{"compound": "InMg8Rh2", "space_group": "#12", "method": "r²SCAN", "mean Bader effective charge QB of Mg [e]": 1.38, "mean Bader effective charge QB of Rh [e]": -4.15, "mean Bader effective charge QB of In [e]": -2.76}